Computed values

Calculations on gaseous TiCpBr2⁻ (triplet, anion of: dibromo(cyclopentadienyl)titanium) with ωB97X-D3(BJ) yield a ZPE of 2.329 eV. With ωB97X-D3(BJ), we obtain for gaseous TiF(NH3)⁺ (triplet, cation of: amminefluorotitanium) a ZPE of 1.093 eV and a highest harmonic frequency ω$_{max}$ of 3554 cm-1.